Calculated properties

crystal; system; theory; remark; ΔE of the parent bulk phase versus wurtzite (P63mc) [meV per cation]
unsupported (110) nanosheet of 9 cation layers taken from cubic rock-salt GaN (Fm-3m); uncovered surfaces; LDA on r2SCAN+rVV10 geometries; not checked against measurements; 872.5